Computed values

When Zn5In2S8 [I-4m2] is calculated with phonons at Γ and the response to a field (r²SCAN), the static permittivity entered in the AMSET transport calculation is 9.4 and the effective energy of the polar optical phonons is 33 meV.
We ran DFT-r2SCAN on Zr12Tl3Sn [Pmmm] and found that its ρ is 8.42 g cm⁻³, its energy relative to the most stable decomposition products is 8 meV/atom, its atomization energy per atom is 5.09 eV atom⁻¹ and its electronic density of states at the Fermi level N(EF) is 0.92 per eV per atom.
When K2Sb4O11 [C2/m] is calculated with DD-r²SCANH with spin-orbit coupling, the calculated bandgap is 5.87 eV.
When TiW3N4 [Pm-3m] is calculated with DFT-r2SCAN, the calculated bandgap is 0.00 eV.
When Hf2B3 [Cmcm] is calculated with DFT-r2SCAN, the volume per atom is 11.1 Å³/atom.
We ran r²SCAN+U+rVV10 on the kagome-staircase nickel orthovanadate(130) surface and found that its surface formation energy is 1.39 J/m^2.
When TbCuSb2 [P4/nmm] is calculated with DFT-r2SCAN, the ρ is 8.47 g cm⁻³, the energy relative to the most stable decomposition products is -5 meV/atom and the electronic density of states at the Fermi level N(EF) is 0.30 per eV per atom.
We ran DFT-r2SCAN on calcium selenite [R-3] and found that its G-modulus is 18 GPa and its E is 47 GPa.
When Fe2O3 (hematite, R-3c) is measured, the thermal conductivity is 11.23 W/(m K) (295 K). We ran Boltzmann equation in r²SCAN+U on ferric oxide [Ia-3] (remark: without scattering by spins) and found that its r2SCAN+U Boltzmann-transport phonon thermal conductivity anisotropy factor (highest/lowest direction) at T = 300 K is 1.00, its κ_lat along the lowest-conductivity axis (T = 300 K, BTE, r²SCAN+U) is 10.28 W/m·K and its κl,avg at T = 300 K from r²SCAN+U is 10.28 W/m·K.
When HgCd7Te8 [F-43m] is calculated with r²SCAN+rVV10, the G-modulus is 14 GPa and the E is 37 GPa.
We ran r²SCAN+rVV10 on ullmannite-type NiSbSe and found that its ρ is 7.69 g cm⁻³, its energy relative to the most stable decomposition products is -28 meV/atom, its atomization energy per atom is 3.80 eV atom⁻¹ and its electronic density of states at the Fermi level N(EF) is 0.45 per eV per atom.
When Dy3GaO6 [Cmc21] is calculated with DFT-HSE06 (remark: 4f moments left out), the total magnetic moment per atom is 0.00 μB per atom.
When Pt2SnBi [P-6m2] is calculated with r²SCAN with the coupling to phonons, the linear specific heat coefficient at the r2SCAN level is 4.98 mJ/(mol K²).
When MgCd3Te4 [Amm2] is calculated with DFT-HSE06, the calculated lowest direct bandgap is 1.91 eV and the calculated Eg (with SOC) is 1.63 eV.
We ran DFT-r2SCAN on HfZr2Si2 [P4/mbm] and found that its total magnetic moment per atom is 0.00 μB per atom.
We ran DFT-r2SCAN on HfZr2N [Cmc21] and found that its G-modulus is 78 GPa and its E is 198 GPa.